Within ωB97M-V//r2SCAN+rVV10, WF6 on α-cristobalite SiO2(101) with 4.9 Si-CH3/nm² (coverage 0.61 per nm², reacted: split into WCH3F5 (with CH3 from the surface, unbound) and F (on Si), 1 W-F bond opened) (remark: not checked against measurements; other products may be lower) is found to have an adsorption energy of the reacted state relative to the gas-phase molecule (negative if exothermic) of -0.42 eV.